Calculated properties

r²SCAN gives a nearest-neighbor Sc_Zr–La_Zr pair in monoclinic zirconia a minimum computed energy of the pair at 4.56 Å relative to the pair at its shortest separation (total charge -2) of 0.01 eV. r2SCAN with HSE06 band edges predicts that a N_O center in clinoenstatite-type magnesium metagermanate (frac. coords [0.14, 0.43, 0.6], Wyckoff symbol 8f) has a spectral width of the emission at T = 300 K (e⁻ capture, initial q = 0) of 0.71 eV. PBE0 gives a nearest-neighbor P_Si–Al_Si pair in sinoite (disilicon dinitride oxide) a (+/0) charge transition level above the VBM of 0.60 eV and a (0/2-) charge transition level above the VBM of 5.79 eV. r2SCAN+rVV10 gives rhombohedral Li2SeI6 [R-3] a heat of formation of -0.59 eV/atom. r²SCAN gives a neutral V_Ir center in orthorhombic YIrAl [Pnma] (Ir-rich regime) an unrelaxed defect formation energy of 2.81 eV and a net moment change of 0.0 Bohr magnetons. r2SCAN with HSE06 band edges gives a P_S center in orthorhombic CoAsS (cobalt sulfarsenide) [Pmn21] (under the most favorable growth conditions for the defect) a defect formation energy at the valence band maximum (q = 0) of 0.46 eV and a defect formation energy at the valence band maximum (q = -1) of 0.47 eV. r2SCAN with HSE06 band edges gives a Zn_i center in monoclinic MgZn7O8 [Cm] (remark: further charges may be stable) a (2+/+) charge transition level above the VBM of 2.64 eV, a (2+/+) charge transition level below the CBM of 0.18 eV, a (+/0) charge transition level above the VBM of 2.77 eV and a (+/0) charge transition level below the CBM of 0.04 eV. r²SCAN predicts that the (0 1 1) surface of orthorhombic ScTi2N3 [Immm] (terminated by a half layer of Sc, with N beneath) has a mean of the two principal surface stresses (tension positive) of 1.6 N/m.